{"compound": "orthorhombic ScCdRbTe3", "space_group": "Cmcm", "method": "HSE06", "calculated direct band gap [eV]": 1.81}
{"compound": "orthorhombic SiSe", "space_group": "Cmc2_1", "method": "r2SCAN+rVV10", "calculated direct band gap [eV]": 0.77}
{"compound": "orthorhombic GaInSeS2", "space_group": "Cmc2_1", "method": "HSE06", "calculated direct band gap [eV]": 2.79, "crystal density [g/cc]": 4.24, "E_compound − E_competing phases [meV per atom]": 6}
{"compound": "cubic Ge3Sb4O12", "space_group": "I-43d", "method": "HSEsol", "calculated direct band gap [eV]": 4.81, "calculated band gap including spin-orbit coupling [eV]": 4.76, "crystal density [g/cc]": 5.22, "E_compound − E_competing phases [meV per atom]": 14}